First-principles data

* a Si dangling bond (backed by three O) with added OH near the interface of SiO2 on Si(001) (model 2), 2.6 Å into the amorphous SiO2 from interface 1: r²SCAN (remark: one site in one model; shallow levels aren't counted; a lower structure may be missing; its depth differs with its charge) charge state of lowest formation energy over the whole Si band gap 0.00 e